- CaIr3P2 [C2/m, #12]: r²SCAN lightness (L*) 74, a* 0.00, color parameter b* 0.00, C* (CIELAB color) 0.00
- Rb2AgRhF6 [Fm-3m, #225]: r²SCAN with spin–orbit coupling valence-band spin-orbit splitting Δ_SO 0.24 eV, SOC-induced valence-band spin splitting 0.00 meV, spin-splitting parameter α of the valence band 0.00 eV Å, conduction-band spin splitting 0.00 meV, k-linear conduction-band spin-splitting coefficient 0.00 eV Å
- MgZn2In [Amm2, #38]: r²SCAN 3d orbital population per Zn atom (occupied states) 10, occupied Zn 3d band center relative to the Fermi level -7.84 eV, 5s orbital population per In atom (occupied states) 1.6, occupied In 5s band center relative to the Fermi level -5.60 eV, 5p orbital population per In atom (occupied states) 3.1, occupied In 5p band center relative to the Fermi level -3.44 eV
- AuZn4 [I4/m, #87]: r²SCAN principal component of the electric field gradient at the zinc site -1.15 ×10²¹ V/m², EFG asymmetry (Zn) 0.95, Zn NQCC (absolute value) 3.40 MHz, maximum zinc nuclear quadrupole resonance (NQR) frequency 0.907 MHz